Simulation summary

| Formula | Symmetry | System | Functional | Remark | Result |
|---|---|---|---|---|---|
| fourth transition state in the aqueous cleavage of the Si-O bond of SiF3-OAl(OH)2(H2O) (a cluster model of a silicate of Al) by HF with H3O⁺ | - | 3 further explicit waters, etchant at 1 mol/L, its parts already together, associative path; at this point: 2 H transfers | B3LYP-D4/C-PCM | - | d(Si–O) for the bond to the leaving group 1.814 Å; absolute value of the imaginary frequency 418 cm⁻¹ |
| aqueous-phase hydrolysis of the Al-N linkage by water in the AlF2(H2O)-NHAl(OH)2(H2O) cluster representing AlN | - | hydrolytic cleavage in neat water with 3 additional explicit waters | LC-ωPBE-D3(BJ)/SMD//B3LYP-D4 | this method missed its lab check; includes the metal's uptake of water; the metal may hold too few waters; forms with a further bridge, which can be much lower, were left out | reactant-complex free energy at 25 °C, referenced to the free reactants -18.8 kJ mol⁻¹; transition-state Gibbs energy with respect to the separated reactants (Al–N scission, 25 °C) 43.3 kJ mol⁻¹; free energy of the product complex with respect to the isolated reactants at 25 °C -53.7 kJ mol⁻¹ |
| amorphous In-Ga-Zn oxide (In:Ga:Zn = 1:4:1) | - | Ga atom (bonded to 5 O at 1.88 to 2.08 Å), defect-free, quenched sample 3 | r²SCAN | such values missed their lab check; a learned potential made the glass | ⁷¹Ga quadrupolar coupling constant C_Q 12.9 MHz; electric-field-gradient (EFG) asymmetry η 0.51 |
| gas-phase dissociative electron attachment e⁻ + BCl2(iPr-amd) → BCl(iPr-amd)⁻ + Cl | - | iPr-amd: N,N'-diisopropylacetamidinato | PBE0-D3(BJ)//ωB97X-D3(BJ) | not checked against measurements | thermochemical threshold E_th(0 K) 4.01 eV |
| CuAu-type In0.5Ga0.5As | - | S_As-V_Ga complex, ordered phase of the alloy, minimum-energy defect configuration at each q | r²SCAN | not checked against measurements | lowest of the three principal elastic dipole components, charge -1, Fermi level pinned to the VBM (positive = lattice dilation) -10.1 eV; elastic dipole P_mid (intermediate eigenvalue, positive for outward expansion of the crystal), charge -1, E_F = VBM -6.2 eV; largest elastic dipole eigenvalue at charge -1, Fermi energy at the valence-band maximum (positive if the lattice expands) -2.5 eV |
| interstitial Si near the interface of HfO2/SiO2 on Si(001) | - | 1.7 Å into the amorphous SiO2 from interface 2, the first interface of SiO2 with HfO2, bonded to 2 O at charge +2, bonded to 3 O + 1 Si at charge 0, Fermi level at the VBM of Si, against Si | HISS | one site in one model; includes a wider rearrangement of the stack; not converged with the cell's size; not checked against measurements | defect formation energy E_f for q = +2 -0.42 eV; defect formation energy E_f for q = +1 0.94 eV |
| tantalum hemicarbide | P-3m1 | calcium diffusing by the vacancy mechanism, substitutional on the Ta site, paired with V_Ta | PBEsol on r2SCAN geometries | the same calculation in r2SCAN missed its lab check | diffusion activation energy at constant vacancy concentration 2.78 eV |
| OsAl | Pm-3m | nickel diffusing by the vacancy mechanism, substitutional on the Al site, paired with V_Al | RPBE on r2SCAN geometries | not checked against measurements; in the lowest pair an atom of Os has filled the Al vacancy and left its own site empty | binding energy of the solute–vacancy pair (positive values mean binding) 0.18 eV |
| pristine Ir(111) | - | band of the antisymmetric C-H stretch of CH3 bonded to Ir (2 modes per cell) at the reacting site before the step Me* → CH2* + H* (earlier: Me is adsorbed alone), 1.0 nm² surface cell | r2SCAN+rVV10 | such values missed their lab check in r2SCAN+rVV10 | intensity-weighted band center in the harmonic approximation 3105 cm⁻¹; Morse estimate of the anharmonic vibrational wave number 2972 cm⁻¹; harmonic wavenumber after deuteration (H → D) 2301 cm⁻¹ |
| a-In-Zn-O (cation ratio In:Zn = 2:1) | - | O atom (bonded to 3 In at 2.09 to 2.12 Å), defect-free, melt-quenched sample 6 | HSE06 on r2SCAN geometries | such values missed their lab check; a learned potential made the glass | nuclear quadrupole coupling constant C_Q of ¹⁷O 5.23 MHz |
| a-InGaZnO4 cooled at a rate of 270 × 10¹² K/s | - | O atom (neighbours Ga at 1.82 Å (which has 5 O), Ga at 1.94 Å (5 O), In at 2.18 Å (6 O)), quenched structure 5 without defects, reorganized into a lower-energy form, spectrum broadened by 1 eV, energy scale aligned using the measured ZnO peak | r2SCAN with half a core hole | not checked against measurements; a learned potential made the glass | O K-edge XANES peak height (absolute cross section, peak 1 of 2) 0.98 Mb; peak absorption cross section at the oxygen K edge (2nd peak out of 2) 0.96 Mb |
| hexafluoroacetylacetone (enol) adsorbed on aminated monoclinic HfO2(001), with 3.8 bridging NH2 and 3.8 bridging OH per nm² | - | molecular adsorbate, areal density 0.95 nm⁻² | ωB97M-V//r2SCAN+rVV10 | not checked against measurements; the surface is metastable, as it has a lower form; at best metastable, as a reacted form is lower in r2SCAN+rVV10; a bond of the surface opens | adsorption energy (negative if bound) -1.34 eV |
| beta-gallium oxide | C2/m | Be_Ga-In_Ga complex, charge +1, spin 1, on the Ga site with 4 O at a mean 1.84 Å and the Ga site with 6 O at a mean 2.00 Å, about C1 symmetry, nucleus: In with 6 O at 2.06 to 2.26 Å, part of the defect, 2.26 Å from the atom with the most spin | PBEsol on HSE06 geometries | the isotropic part lacks core polarization | A_iso(¹¹⁵In) -47.4 MHz; axial component of the ¹¹⁵In hyperfine tensor, (A∥ − a_iso)/2 0.51 MHz |
| V2N | P-31m | Ag on V's site, rich limits set by the pure elements or spontaneous vacancies, ignoring other compounds | RPBE on r2SCAN geometries | not checked against measurements | heat of solution of bulk silver at the V-rich limit 4.14 eV; heat of solution of bulk silver at the N-rich limit 2.87 eV |
| monoclinic ZrO2 | P21/c | C on O's site next to F on O's site, charge 0, spin 1/2, on the O site with 4 Zr at a mean 2.21 Å and the O site with 3 Zr at a mean 2.09 Å, about C1 symmetry, nucleus: Zr with 6 O at 2.08 to 2.26 Å and 1 C at 2.27 Å, 2.27 Å from the atom with the most spin | DD-PBE0 on HSE06 geometries | this charge is never the stable one | ⁹¹Zr quadrupole coupling constant C_Q -22.8 MHz; net unpaired spin inside the atomic Voronoi polyhedron 0.032 electrons |
| β-Si3N4(0001) functionalized with NH2 at 6.0/nm² and NH at 6.0/nm² | - | band of the antisymmetric N-H stretch of weakly hydrogen-bonded NH2 bonded to Hf and Si (the lower in wavenumber of 2 such; one mode per cell) at the reacting site before the step N-HfCl(NH2)2* + NH3 → N-Hf(NH2)3* + HCl (earlier: HfCl4 binds at N-H and loses Cl as HCl, then NH3 replaces the grafted group's Cl with NH2, releasing HCl (twice)), 1.5 nm² surface cell | r2SCAN+rVV10 | such values missed their lab check in r2SCAN+rVV10; rough for a hydrogen-bonded group | Morse estimate of the anharmonic vibrational wave number 3361 cm⁻¹ |
| amorphous In-Ga-Zn oxide (In:Ga:Zn = 4:2:3) | - | O atom (bonded to 3 In; 2.43 Å from the defect) at an O vacancy with one H 2.8 Å away (charge -1; as H on metal; the missing O was bonded to 3 In; the metals nearest to the vacant site are In at 1.9 Å, In at 2.0 Å, In at 2.5 Å, In at 3.1 Å and In at 3.2 Å) | r²SCAN | such values missed their lab check; a learned potential made the glass; metals trap two of the electrons, and in HSE06 such forms are almost never as stable as charge +1 | nuclear quadrupole coupling constant C_Q of ¹⁷O 5.96 MHz; electric-field-gradient (EFG) asymmetry η 0.78 |
| amorphous multicomponent oxide with In, Ga and Zn cations in a mole ratio of 2:1:3 | - | O atom (bonded to 1 Ga and 3 Zn at 1.96 to 2.03 Å), defect-free, melt-quenched sample 6 | r²SCAN | such values missed their lab check; a learned potential made the glass | nuclear quadrupole coupling constant C_Q of ¹⁷O -3.16 MHz; electric-field-gradient (EFG) asymmetry η 0.71 |
| H-covered Si(111) | - | reaction SiH3CH3(g) + H* → SiH2CH3* + H2(g) (exchange with a surface group; the two bonds swap partners) at a surface Si atom, 1.15 nm² cell | transition-state theory on ωB97M-V//r2SCAN+rVV10 | not checked against measurements | lg(r/s⁻¹) per free surface site, gas → TS, 1 Torr, 400 °C -16.2; lg(r/s⁻¹) per free surface site, gas → TS, 1 Torr, 600 °C -11.8; lg(r/s⁻¹) per free surface site, gas → TS, 1 Torr, 800 °C -9.0; lg(r/s⁻¹) per free surface site, gas → TS, 1 Torr, 1000 °C -7.0; log10 of the rate coefficient in s⁻¹ for crossing the barrier out of the adsorbed state at 400 °C -7.9 |
| clean Au(100) surface after uptake of 8.9 F atoms/nm² | - | reaction 1/2 F2(g) → F(surface), 1.34 nm² supercell | RPBE//r2SCAN+rVV10 | r2SCAN+rVV10 missed its lab check; a rebuilt layer, which a real surface needn't reach | avg. reaction energy, zero to current coverage -1.50 eV; average reaction energy from 5.9 per nm² to this coverage -1.42 eV |
| thermal ALD of Ni on Ni(111) from Ni(iPr-dad)2, then O2 | - | doses: 10 Pa for 2 s then 100 Pa for 10 s, with 5 s purges, iPr-dad: 1,4-diisopropyl-1,4-diazabutadiene | a mean-field microkinetic model on rev-vdW-DF2 (worse than guessing on published processes) | this model missed its lab check; the growth of metal is probably false, as such processes give oxides; may miss an oxide, with no Hubbard U; the model has no sink for the precursor's carbon, so any that stays limits growth; saturation is unsure, as dense layers rebuild the surface; no growth of Ni, with solid C favoured; that may be false, as this functional puts deposition too far uphill | net Ni growth per cycle at 100 °C 0.00 atoms/nm² |
| ZnEt2 adsorbed on a free monolayer of MoSe2 | - | molecular adsorbate, areal density 0.66 nm⁻² | RPBE-D3//r2SCAN+rVV10 | not checked against measurements | adsorption energy (negative if bound) -0.63 eV |
| N replacing O near the interface of an amorphous Al2O3 layer on amorphous InGaZnO4 | - | site with 1 Al, 1 Ga and 1 In neighbors in amorphous InGaZnO4, 0.6 Å away from interface 2 | HISS | one site in one model; includes a wider rearrangement of the stack; not converged with the cell's size; an unsure charge correction; its depth differs with its charge; the same calculation in HSE06 missed its lab check | E_t − E_v (+5/+1), a-InGaZnO4 2.15 eV |
| reaction of the F⁻ anion with the silicon nitride model compound Si(NH2)2(OH)-NHSiH3 to break the Si–N bond under aqueous conditions | - | microsolvated with 1 extra H2O, 1 mol·L⁻¹ etchant, associative (via adduct) | LC-ωPBE-D3(BJ)/SMD//B3LYP-D4 | this method missed its lab check; the change with temperature is unreliable; with so few waters the barrier may be far off; ωB97M-V's Si-N barriers are far below those from measured etch rates | log10 of the Eyring rate constant per bond (s⁻¹) at 80 °C and 1 M etchant 3.7 |
| O vacancy plus H close to the interface between monoclinic-phase HfO2(001) and amorphous SiO2 | - | at a depth of 2.5 Å in monoclinic HfO2 from interface 1 | r²SCAN | one site in one model; the passivant doesn't stay bonded at the defect; its depth differs with its charge; not checked against measurements | binding energy of H relative to a free H atom (positive if bound), charge state +2 before and after binding 2.15 eV; binding energy (positive if bound) relative to a free H atom (Fermi level at the VBM of monoclinic HfO2) 4.66 eV |
| the reaction Al(C2H5)3* + RuCl4* → Al(C2H5)3Cl* + RuCl3* on Al/Ru-terminated RuAl(110) | - | - | harmonic transition-state theory on optB88-vdW//rev-vdW-DF2 | the same calculation in rev-vdW-DF2 missed its lab check on barriers; a bond is so stretched that an adsorbate may be little more than its pieces; close to its periodic image, so may depend on the cell's size; the path's real top is probably higher; only an estimate, as no saddle converged; further bonds break past the saddle | log10(k_rev/s⁻¹) at 300 °C, per site at unit coverages 5.7 |
| zinc-blende ZnS | F-43m | Cl_S-Na_Zn complex, charge-state-specific ground-state geometry | DD-r2SCAN | not checked against measurements | isotropic elastic dipole in charge state 0 (positive for lattice expansion) 7.6 eV |
| a-In-Ga-O (cation ratio In:Ga = 1:1) | - | O atom (bonded to 2 In and 1 Ga; 2.60 Å from the defect) at an O vacancy holding two H (charge 0; as two H on metals; the missing O was bonded to 3 In and 1 Ga; nearest metals In at 1.9 Å, In at 2.1 Å, Ga at 2.4 Å, In at 2.5 Å and In at 3.9 Å) | r²SCAN | such values missed their lab check; a learned potential made the glass | nuclear quadrupole coupling constant C_Q of ¹⁷O 4.78 MHz; electric-field-gradient (EFG) asymmetry η 0.39 |
| HfZrO4 | Pc | C on O's site next to Ga on Hf's site, polar orthorhombic phase, Hf and Zr in alternate (001) planes, charge 0, spin 1/2, on the O site with 2 Hf and 1 Zr at a mean 2.11 Å, about C1 symmetry, nucleus: O with 1 Ga at 1.95 Å and 2 Zr at 2.02 to 2.10 Å, 2.96 Å from the atom with the most spin | r2SCAN on HSE06 geometries | this charge is never the stable one | net unpaired spin inside the atomic Voronoi polyhedron 0.018 electrons |
| ordered Sc0.125Al0.875N | Cm | As_i, alloy with an ordered atomic arrangement | r2SCAN with HSE06 band edges | a lower state may be missing; the host's gap may be too narrow; not converged with the cell's size | transition level ε(0/-) measured from the VBM 3.25 eV; transition level ε(0/-) measured down from the CBM 2.10 eV |
| tetragonal P42/nmc HfO2 with Sr substituting 6.25% of the cation sites and charge-compensating vacancies on 3.12% of the O sites | - | on a (111) polar-phase template at 0% epitaxial strain, in its own energetically favored orientation, one Hf30Sr2O62 quasirandom configuration | HSE06 on r2SCAN+rVV10 geometries | not checked against measurements; the tetragonal cell is distorted, and is tetragonal only on average | HOMO offset relative to the polar Pca2_1 film, with levels aligned at the anions -0.05 eV; CBM relative to the polar Pca21 film's CBM, anion-aligned 0.64 eV |
| silicon-rich hydrogenated amorphous silicon nitride (SiN:H) with 13% H (modelled as Si52N56H16) | - | one NH3 molecule | rev-vdW-DF2 on r2SCAN+rVV10 geometries | not checked against measurements; the glass is a bond-switching model; for the intact gas, which may also react with the glass | solution energy E_sol at the lowest-energy site (gas-phase reference, negative = bound, median over 5 simulation cells) -0.51 eV |